orthorhombic Pb2Sb2O4BrCl (Amm2), [001] axis strained by +1.6%, remaining dimensions unchanged; sX-LDA; calculated E_gap 2.58 eV